{"compound": "Y2Cu4SnGe3", "space_group": "P-4m2", "method": "r2SCAN", "CIELAB lightness L*": 78, "a*": 0.00, "b*": -2, "colour coordinate C* (CIELAB)": 2}
{"compound": "BaCuZn₃", "space_group": "Cmcm", "method": "r2SCAN", "CIELAB lightness L*": 83, "a*": 1, "b*": 1, "colour coordinate C* (CIELAB)": 2}
{"compound": "Rh2NbIn", "space_group": "P4/mmm", "method": "r2SCAN", "CIELAB lightness L*": 80, "a*": 4, "b*": 3, "colour coordinate C* (CIELAB)": 5}
{"compound": "MgHfTa", "space_group": "Cmme", "method": "r2SCAN", "CIELAB lightness L*": 82, "a*": 1, "b*": 4, "colour coordinate C* (CIELAB)": 4}
{"compound": "Ca10Sb4O3", "space_group": "I4/mmm", "method": "r2SCAN", "CIELAB lightness L*": 52, "a*": -3, "b*": -15, "colour coordinate C* (CIELAB)": 15}
{"compound": "Th2AlSi2", "space_group": "Immm", "method": "r2SCAN", "CIELAB lightness L*": 81, "a*": 1, "b*": 0.00, "colour coordinate C* (CIELAB)": 1}
{"compound": "Hf₅Si₃", "space_group": "I4/mcm", "method": "r2SCAN", "CIELAB lightness L*": 74, "a*": -1, "b*": 2, "colour coordinate C* (CIELAB)": 2}
{"compound": "V₂CrRu", "space_group": "Fm3̄m", "method": "r2SCAN", "CIELAB lightness L*": 83, "a*": 0.00, "b*": -1, "colour coordinate C* (CIELAB)": 1}
{"compound": "Sc2MgRh4Al", "space_group": "P4/mmm", "method": "r2SCAN", "CIELAB lightness L*": 75, "a*": 12, "b*": 7, "colour coordinate C* (CIELAB)": 14}
{"compound": "CaMg", "space_group": "Pm3̄m", "method": "r2SCAN", "CIELAB lightness L*": 81, "a*": 0.00, "b*": 0.00, "colour coordinate C* (CIELAB)": 0.00}
{"compound": "CaMnN₃", "space_group": "Cmcm", "method": "r2SCAN", "CIELAB lightness L*": 75, "a*": -4, "b*": 10, "colour coordinate C* (CIELAB)": 11}
{"compound": "YMgPdPt", "space_group": "F4̄3m", "method": "r2SCAN", "CIELAB lightness L*": 85, "a*": -5, "b*": 24, "colour coordinate C* (CIELAB)": 25}